DFT results

Crystal & Symmetry & Functional & Remark & Result \\
\hline
Ta2Cu & I4/mmm & PET-OMat-S (machine-learned potential) & doubtful: the cell is unstable against strain in DFT & c11 242.6 GPa; c12 124.1 GPa; c13 141.4 GPa; c33 219.6 GPa; c44 59.19 GPa \\
Cl2ILi & P6_3/mmc, hexagonal & PBEsol & doubtful: the cell is unstable against strain in DFT & c11 26.63 GPa; c12 10.16 GPa; c13 13.17 GPa; c33 99.02 GPa; c44 -5.67 GPa \\
O4Pb2V & I4/mmm, tetragonal & PBEsol & doubtful: the cell is unstable against strain in DFT & c11 247.0 GPa; c12 110.8 GPa; c13 98.71 GPa; c33 199.3 GPa; c44 -188.2 GPa \\
CoIn2Sn & P6_3/mmc, hexagonal & MACE-MPA-0 (machine-learned potential) & doubtful: the cell is unstable against strain in DFT & c11 -27.93 GPa; c12 202.3 GPa; c13 50.30 GPa; c33 89.36 GPa; c44 17.13 GPa \\
Ca2NbO6Sc & R-3, rhombohedral & PBEsol & doubtful: the cell is unstable against strain in DFT & c11 305.8 GPa; c12 128.9 GPa; c13 86.57 GPa; c33 230.0 GPa; c44 -14.80 GPa \\
CsLiO2Zn & I-4m2, tetragonal & PET-OMAD-S (machine-learned potential) & - & c11 142.2 GPa; c12 28.05 GPa; c13 29.02 GPa; c33 83.12 GPa; c44 -13.85 GPa \\
AsBiSeZn & R3m, rhombohedral & PET-OMat-S (machine-learned potential) & doubtful: the cell is unstable against strain in DFT & c11 68.57 GPa; c12 26.55 GPa; c13 12.34 GPa; c33 25.05 GPa; c44 -5.82 GPa \\
Ir2Nb & I4/mmm, tetragonal & PBEsol & doubtful: the cell is unstable against strain in DFT & c11 246.4 GPa; c12 386.8 GPa; c13 221.1 GPa; c33 460.9 GPa; c44 93.24 GPa \\
AlC2Mo4Ti & P-6m2, hexagonal & MACE-MPA-0 (machine-learned potential) & doubtful: the cell is unstable against strain in DFT & c11 205.4 GPa; c12 275.4 GPa; c13 149.6 GPa; c33 377.6 GPa; c44 35.42 GPa \\
La2O2Pt & I4/mmm, tetragonal & SevenNet-l3i5 (machine-learned potential) & - & c11 128.2 GPa; c12 51.89 GPa; c13 38.17 GPa; c33 92.57 GPa; c44 -4.52 GPa \\
PPt4Si & R-3m, rhombohedral & PBEsol & doubtful: the cell is unstable against strain in DFT & c11 239.9 GPa; c12 250.1 GPa; c13 194.3 GPa; c33 296.1 GPa; c44 -67.64 GPa \\
AlPt2V & Fm-3m, cubic & AM05 & doubtful: the cell is unstable against strain in DFT & c11 156.4 GPa; c12 240.2 GPa; c44 65.00 GPa \\
CuNbZn2 & P4/mmm, tetragonal & PET-OMAD-S (machine-learned potential) & - & c11 161.6 GPa; c12 85.18 GPa; c13 134.4 GPa; c33 142.0 GPa; c44 101.8 GPa \\
ZrSiCSn & P3m1 & MACE-MPA-0 (machine-learned potential) & doubtful: the cell is unstable against strain in DFT & c11 110.9 GPa; c12 69.33 GPa; c13 44.53 GPa; c33 201.0 GPa; c44 -71.98 GPa \\
B5N2As2Sb & R3m & GFN1-xTB (tight binding) & doubtful: the cell is unstable against strain in DFT & c11 144.5 GPa; c12 292.0 GPa; c13 93.97 GPa; c33 440.7 GPa; c44 84.42 GPa \\
Ra2ZnSeO6 & Fm-3m & LDA & doubtful: the cell is unstable against strain in DFT & c11 125.7 GPa; c12 142.5 GPa; c44 97.92 GPa \\
Ag2BiGaS4 & I-4, tetragonal & HSE12s & doubtful: the cell is unstable against strain in DFT & c11 62.54 GPa; c12 46.88 GPa; c13 48.36 GPa; c33 68.46 GPa; c44 -9.69 GPa \\
Al5GaN5Sb & P3m1, trigonal & PET-OMat-S (machine-learned potential) & doubtful: the cell is unstable against strain in DFT & c11 252.3 GPa; c12 98.84 GPa; c13 0.76 GPa; c33 2.95 GPa; c44 0.18 GPa \\
Co3RuSr8 & Pm-3m, cubic & r2SCAN & doubtful & c11 54.21 GPa; c12 9.67 GPa; c44 -0.32 GPa \\
NiTa3 & P4/mmm, tetragonal & MACE-MPA-0 (machine-learned potential) & doubtful: the cell is unstable against strain in DFT & c11 267.4 GPa; c12 126.3 GPa; c13 144.7 GPa; c33 250.8 GPa; c44 44.30 GPa \\
B2C2Mg & I4/mcm, tetragonal & PET-OMAD-S (machine-learned potential) & doubtful: the cell is unstable against strain in DFT & c11 370.3 GPa; c12 451.7 GPa; c13 -31.02 GPa; c33 214.2 GPa; c44 7.12 GPa \\
Al4BN5 & R3m & SevenNet-0 (machine-learned potential) & - & c11 249.1 GPa; c12 275.1 GPa; c13 112.5 GPa; c33 499.5 GPa; c44 75.34 GPa \\
K3LuTa2O8 & P-3m1 & SevenNet-0 (machine-learned potential) & - & c11 65.05 GPa; c12 50.04 GPa; c13 5.16 GPa; c33 65.91 GPa; c44 -0.44 GPa \\
BaO4S & I4_1/amd, tetragonal & PBEsol & - & c11 102.3 GPa; c12 10.25 GPa; c13 42.81 GPa; c33 176.2 GPa; c44 20.35 GPa \\
BiMg2Na2P & P4mm, tetragonal & PET-MAD-S 1.6 (machine-learned potential) & - & c11 69.60 GPa; c12 2.34 GPa; c13 4.24 GPa; c33 23.32 GPa; c44 0.04 GPa \\
BiO2SSc & P4mm, tetragonal & BEEF-vdW & - & c11 160.3 GPa; c12 69.79 GPa; c13 61.99 GPa; c33 113.3 GPa; c44 -16.80 GPa \\
Cs2LiSb & F-43m, cubic & PBEsol & doubtful: the cell is unstable against strain in DFT & c11 28.16 GPa; c12 11.00 GPa; c44 -16.79 GPa \\
PdV4Zn & P4/mmm, tetragonal & PET-OMat-S (machine-learned potential) & doubtful: the cell is unstable against strain in DFT & c11 288.8 GPa; c12 104.8 GPa; c13 117.1 GPa; c33 243.6 GPa; c44 28.14 GPa \\
CaP2Sn & I-42d, tetragonal & PET-OMat-S (machine-learned potential) & doubtful: the cell is unstable against strain in DFT & c11 107.5 GPa; c12 39.96 GPa; c13 31.95 GPa; c33 23.08 GPa; c44 21.23 GPa \\
BaMgO2 & P4/nmm & vdW-DF3-opt2 & doubtful: the cell is unstable against strain in DFT & c11 111.0 GPa; c12 161.7 GPa; c13 40.41 GPa; c33 172.0 GPa; c44 40.07 GPa \\
Ti4NiAl & I422 & MACE-MPA-0 (machine-learned potential) & - & c11 131.9 GPa; c12 138.7 GPa; c13 108.0 GPa; c33 187.2 GPa; c44 3.93 GPa \\
AgAuBr6 & R-3, rhombohedral & PET-MAD-S 1.6 (machine-learned potential) & - & c11 21.27 GPa; c12 10.48 GPa; c13 20.79 GPa; c33 45.02 GPa; c44 -2.60 GPa \\